Task: estimate the HSE06 hybrid DFT result for N_O in low-density a-InGaZnO4 (4.75 g/cm³) (parent site O, CN = 3: Zn (2.06 Å), In (2.07 Å), In (2.09 Å)) (remark: a learned potential made the glass; not checked against measurements, and a related check on crystals missed; a single hole may be bound too weakly; one site in one model).
Answer: E_CBM - E(+/0) 1.06 eV, E_CBM - E(0/-) 0.66 eV, E(+/0) - E_VBM 1.18 eV and E(0/-) - E_VBM 1.58 eV